First-principles data

fcc Cu, substitutional Cd dopant, site fraction 1/27 by N12 (remark: doubtful) => N(E) within ~0.4 eV of E$_{F}$ 0.249 states/eV per atom